[scalar-relativistic LDA] Ga–Tc pair (neutral atoms, isolated), lowest unrestricted SCF solution located (remark: unlike r2SCAN's): net unpaired electron count at an internuclear distance of 0.3 Å = 0.00, net unpaired electron count at an internuclear distance of 0.45 Å = 0.00, net unpaired electron count at an internuclear distance of 1.3 Å = 0.00, net unpaired electron count at an internuclear distance of 1.5 Å = 2, net unpaired electron count at an internuclear distance of 1.6 Å = 2
[r²SCAN + Boltzmann transport with a constant mean free path] tetragonal ZrCd (space group P4/nmm, #129), cell and coordinates from the r²SCAN meta-GGA (remark: not checked against measurements): orbital magnetoresistance with the field perpendicular to the current (three-axis average, field × mean free path = 100 T nm) = 1.2 %, orbital magnetoresistance with the field perpendicular to the current (three-axis average, field × mean free path = 1000 T nm) = 45 %, relative resistivity change from orbital motion in a longitudinal magnetic field, averaged over three axes at Bℓ = 100 T nm = 0.66 %, relative resistivity change from orbital motion in a longitudinal magnetic field, averaged over three axes at Bℓ = 1000 T nm = 18 %
[HSE06-D3(BJ)//r²SCAN+rVV10] SiOCH, modeled as methylated amorphous SiO₂ with 2.8 Si-CH₃ and 1.4 OH per nm², reaction C6H15Si* + H2 → C6H16Si + H* at a full inhibitor layer of butyl(dimethylamino)dimethylsilane (bound by SiMe2(nBu)(NMe2) + H* → SiC6H15* + C2H7N; 0.7 per nm²), surface cell area 1.45 nm² (remark: r2SCAN+rVV10 missed its lab check on layers' densities and losses; one patch of a glass that a learned potential made; the slab may have a lower form): activation barrier from the adsorbed state = 2.60 eV, transition-state energy relative to the separated reactants = 2.55 eV, energy change of reaction from isolated reactants to adsorbed products = 1.01 eV, energy of the separated products relative to the separated reactants = 1.71 eV, energy of desorption of the volatile product = 0.70 eV
[HSE06 + Boltzmann transport with a constant mean free path] orthorhombic BaPdAs₂ (space group Cmcm, #63), DFT-r2SCAN optimised structure, c0 < a0 < b0 (remark: not checked against measurements): orbital magnetoresistance with the field perpendicular to the current (three-axis average, field × mean free path = 100 T nm) = 2.7 %, orbital magnetoresistance with the field perpendicular to the current (three-axis average, field × mean free path = 1000 T nm) = 58 %, relative resistivity change from orbital motion in a longitudinal magnetic field, averaged over three axes at Bℓ = 100 T nm = 1.4 %, relative resistivity change from orbital motion in a longitudinal magnetic field, averaged over three axes at Bℓ = 1000 T nm = 24 %
[r²SCAN+rVV10] amorphous HfO₂ surface bearing 6.7 OH groups per nm², trimethylamine adsorbed, surface cell area 1.19 nm² (remark: one patch of a glass that a learned potential made): supercell dipole moment change due to adsorption, positive when the positive end points to the vacuum = 0.26 e Å, zero-point vibrational energy correction to E_ads = 0.09 eV, harmonic-limit adsorption entropy at 250 °C, 1 bar = -171 J/(mol K)
[rev-vdW-DF2] HBr on Br-covered, Si-terminated TiSi₂(111) (C54 phase, Br coverage 8.8 nm⁻²), supercell area of 1.36 nm² (remark: the surface itself rearranges; an adsorbed state may be short-lived; the layer has a lower arrangement that the search missed; the search may have missed a lower arrangement of the layer; may include a further rebuilding of the surface; the layer is metastable): total net Bader charge summed over the adsorbate atoms = -0.03 e, ΔWF on adsorption = 0.18 eV, maximum harmonic vibrational wavenumber of the adsorbate = 2312 cm⁻¹
[CCSD(T)//ωB97X-D3(BJ)] reaction IrH₂F₂(g) + e⁻ → IrH₂F⁺(g) + F(g) + 2e⁻ (remark: not checked against measurements): thermochemical threshold at 0 K = 13.65 eV
[HSE06 on r²SCAN geometries] amorphous InGaZnO₄ (a-InGaZnO₄), O atom (bonded to 2 Ga and 1 Zn; 3.65 Å from the defect) at interstitial H (charge +1; as a hydroxyl; nearest metals Zn at 2.3 Å, Ga at 2.5 Å, Zn at 2.6 Å, Ga at 2.7 Å and Zn at 3.4 Å) (remark: such values missed their lab check; a learned potential made the glass): ¹⁷O quadrupole coupling constant (C_Q) = 5.05 MHz
[scalar-relativistic MP2] K–Cd pair (neutral atoms, isolated), CM-frame energies, classical scattering off the repulsive wall of the lowest electronic state found (remark: not checked against measurements): elastic momentum-transfer cross section Qm at 100 eV = 4.33 Å², elastic momentum-transfer cross section Qm at 300 eV = 2.56 Å², elastic momentum-transfer cross section Qm at 1000 eV = 1.37 Å², elastic momentum-transfer cross section Qm at 3000 eV = 0.676 Å²
[PBEsol] Ge(100)-(2×1) surface made up of H–Ge–Ge–OH dimers with all OH groups on one side of the row, band of the bend of OH bonded to Ge (the higher in wavenumber of 2 such; 2 modes per cell) at the reacting site after the step O-H* + SiMe3(NMe2) → O-SiMe3* + HNMe2, 1.3 nm² surface cell (remark: the product may have lower forms): intensity-weighted mean harmonic frequency = 1034 cm⁻¹
[PBEsol] orthorhombic Rb₂LaNb₂O₇ (space group Cmcm, #63), DFT structure at the r2SCAN level, a axis longest and c shortest: resistivity–mean free path product for transport along a, constant-λ approximation = 123000 ×10⁻¹⁶ Ω m², ρλ along the b axis at constant λ = 33.7 ×10⁻¹⁶ Ω m², product of bulk resistivity and electron mean free path for current along c, with constant mean free path = 32.1 ×10⁻¹⁶ Ω m², resistivity times electron mean free path (same λ for all states, from the directional mean of the conductivity) = 49.3 ×10⁻¹⁶ Ω m²
[r²SCAN + T-matrix and Boltzmann transport] zinc-blende InP (space group F-43m), Al on In's site, neutral (remark: this method missed its lab check): critical defect concentration for a 10% drop in κL at 300 K = 7.8e+18 per cm³, critical defect concentration for a 50% drop in κL at 300 K = 1.1e+20 per cm³